When a (010)-oriented film of LuNi (roughly 8 Å in thickness, outermost Lu sites occupied by La) is calculated with DFT (r2SCAN), the computed band gap is 0.00 eV.
We ran hybrid DFT (HSE06) on TiFeAl2 in F-43m, No. 216 and found that its computed band gap is 1.17 eV.